Computed values

Al2MnMo in P4mm was studied in r2SCAN, where its absorption cross section per unit volume of a small sphere in water from 400 to 700 nm equals 6.4 μm²/μm³ and its absorption cross section per unit volume of a small sphere in water from 700 to 1350 nm equals 1.8 μm²/μm³.

Ir-193 Mossbauer data on Ir2Pb2O7 pyrochlore was studied in r2SCAN, where its Ir isomer shift δ (vs. Ir metal) equals -1.10 mm/s.

SnPd6Mg5 in Cmmm was studied in r2SCAN, where its ε1 at 633 nm equals -8.6 and its imaginary permittivity ε″ at 633 nm equals 6.1.

Mg2AgTl3F9 in C2/m was studied in r2SCAN, where its magnitude of ms(Ag) with SOC equals 0.58 μB.

CoRa3N3 in P63/m was studied in r2SCAN (remark: One compound that might be among its lowest competing phases, RaCoN (structure by analogy, space group Pnma, with 60 atoms in its primitive cell), went uncalculated, so the energy above the hull may be too low), where its energy above the convex hull equals 0.0 meV/atom.

Tl6O2Se in P31m was studied in r²SCAN+rVV10 shifted to the HSE06 gap, where its long-wavelength limit of the optical refractive index n∞ equals 3.32, its clamped-ion dielectric permittivity ε(∞) equals 11.0, its real refractive index (589 nm) equals 4.10, its birefringence in the long-wavelength limit equals 0.141, its birefringence Δn at 589 nm equals 0.600 and its direct optical absorption onset E_onset at 1 μm⁻¹ equals 1.48 eV.

MnAuZn4 in P6/mmm was studied in r2SCAN, where its net spin moment equals 0.00 Bohr magnetons per atom.

Cs3Co2F9 in C2/c was studied in r²SCAN+U, where its cell volume per atom equals 18.0 Å^3/atom.

Al3RuY2 in R-3m was studied in r2SCAN, where its nearest-neighbour Ru–Al distance equals 2.72 Å and its nearest-neighbour Y–Al distance equals 3.17 Å.

C9H18N2O2 in P-1 was studied in r²SCAN+rVV10, where its mean C Bader volume equals 7.8 Å³, its mean H Bader volume equals 6.4 Å³, its mean O Bader volume equals 16.1 Å³ and its mean N Bader volume equals 13.4 Å³.

Within r2SCAN, BeCd4S5 in I-4 is found to have a C16 of 9.1 GPa.

Na2Y(CO3)2(OH) in C2/c was studied in r²SCAN+rVV10, where its 4d orbital population per Y atom (occupied states) equals 1.2, its occupied Y 4d band center relative to the valence band maximum equals -3.51 eV, its 1s orbital population per H atom (occupied states) equals 0.3, its occupied H 1s band center relative to the valence band maximum equals -5.27 eV, its 2p orbital population per C atom (occupied states) equals 1.4 and its occupied C 2p band center relative to the valence band maximum equals -5.96 eV.

Within r²SCAN+U, NiP4O12 in C2/c is found to have a Vzz at the Ni nucleus of -6.13 ×10²¹ V/m², a ηQ(Ni) of 0.34, a magnitude of CQ(Ni) of 24.0 MHz and a highest pure quadrupole resonance frequency of nickel of 12.2 MHz.

Within r2SCAN, Ga2CuLiSe4 in I-42m is found to have an electron band mass of 0.17 m0.

Within r2SCAN, Co2FeY in R-3m is found to have an average Bader charge of Y of 1.53 e, an average Bader charge of Fe of -0.21 e and an average Bader charge of Co of -0.66 e.

Au3Mg6Sr2 in P-62m was studied in r2SCAN, where its cell volume per atom equals 25.1 Å^3/atom.

Within r2SCAN, Sc4InC2Sb in P-6m2 is found to have a DOS at the Fermi level of 0.30 per eV per atom.

AuPd6Sr2Ge in C2/m was studied in r2SCAN, where its nearest-neighbour Pd–Ge distance equals 2.43 Å, its nearest-neighbour Pd–Au distance equals 2.70 Å and its nearest-neighbour Sr–Pd distance equals 3.14 Å.

Within r²SCAN+U+rVV10, VBrF in C2/m is found to have an energy above the convex hull of 82 meV/atom and a crystal density of 4.28 g/cm^3.

Mg14CaSb in Amm2 was studied in r2SCAN, where its NN Mg–Mg separation equals 3.10 Å, its nearest-neighbour Mg–Sb distance equals 3.14 Å and its nearest-neighbour Ca–Sb distance equals 3.16 Å.

Within HSE06, VMnF5 in C2/c is found to have a calculated bandgap of 3.45 eV.

Within r2SCAN, Ni9Mn2Nb in P4/mmm is found to have a ρλ along the worst axis of 31.5 ×10⁻¹⁶ Ω m² and a spin polarization P of the electric current of 20 %.

Within r²SCAN+rVV10, Cs3Cd(NO3)I4 in Pnma is found to have an average Bader charge of Cs of 0.86 e, an average Bader charge of Cd of 0.79 e, an average Bader charge of N of 0.88 e, an average Bader charge of I of -0.61 e and an average Bader charge of O of -0.60 e.

PdBaO3 in C2/m was studied in r2SCAN, where its calculated smallest direct gap equals 1.20 eV.